transition-state theory with Eckart tunneling on PW6B95-D3(BJ)//ωB97X-D3(BJ) run on the gas-phase protolysis B(CH3)3 + N2H4 → B(CH3)2(NHNH2) + CH4 (remark: the same calculation in ωB97M-V missed its lab check on rates) finished: log10 k at 100 °C (high-pressure limit, k in cm³ molecule⁻¹ s⁻¹) = -26.4, log10 k at 200 °C (high-pressure limit, k in cm³ molecule⁻¹ s⁻¹) = -24.0, log10 k at 300 °C (high-pressure limit, k in cm³ molecule⁻¹ s⁻¹) = -22.3, log10 k at 400 °C (high-pressure limit, k in cm³ molecule⁻¹ s⁻¹) = -21.0
transition-state theory with Eckart tunneling on PW6B95-D3(BJ)//ωB97X-D3(BJ) run on the gas-phase ligand exchange WOF4 + BCl3 → WOClF3 + BCl2F (remark: not checked against measurements) finished: log10 k at 100 °C (high-pressure limit, k in cm³ molecule⁻¹ s⁻¹) = -17.1, log10 k at 200 °C (high-pressure limit, k in cm³ molecule⁻¹ s⁻¹) = -16.6, log10 k at 300 °C (high-pressure limit, k in cm³ molecule⁻¹ s⁻¹) = -16.2, log10 k at 400 °C (high-pressure limit, k in cm³ molecule⁻¹ s⁻¹) = -16.0
transition-state theory with Eckart tunneling on PBE0-D3(BJ)//ωB97X-D3(BJ) run on protolytic ligand exchange Sn(N(CH3)2)4 + CH3OH → Sn(N(CH3)2)3(CH3O) + HN(CH3)2 in the gas phase (remark: the same calculation in ωB97M-V missed its lab check on rates; overstated, as the saddle lies below the reactants) finished: log10 k at 100 °C (high-pressure limit, k in cm³ molecule⁻¹ s⁻¹) = -13.4, log10 k at 200 °C (high-pressure limit, k in cm³ molecule⁻¹ s⁻¹) = -13.5, log10 k at 300 °C (high-pressure limit, k in cm³ molecule⁻¹ s⁻¹) = -13.6, log10 k at 400 °C (high-pressure limit, k in cm³ molecule⁻¹ s⁻¹) = -13.6
transition-state theory with Eckart tunneling on ωB97M-V//ωB97X-D3(BJ) run on protolytic elimination of HCl from CrO2Cl2 + CH3OH to form CrO2(CH3O)Cl in the gas phase (remark: this method missed its lab check on rates) finished: log10 k at 100 °C (high-pressure limit, k in cm³ molecule⁻¹ s⁻¹) = -22.7, log10 k at 200 °C (high-pressure limit, k in cm³ molecule⁻¹ s⁻¹) = -20.9, log10 k at 300 °C (high-pressure limit, k in cm³ molecule⁻¹ s⁻¹) = -19.7, log10 k at 400 °C (high-pressure limit, k in cm³ molecule⁻¹ s⁻¹) = -18.8